Simulation summary

1. MoNaOS (R3m, rhombohedral), (0001) in-plane biaxial strain of +1%: DFT (r2SCAN) volume 13.8 A^3/atom
2. Ag2CuSn (P-6m2): PET-MAD-S 1.6 (machine-learned potential) volume 18.2 A^3/atom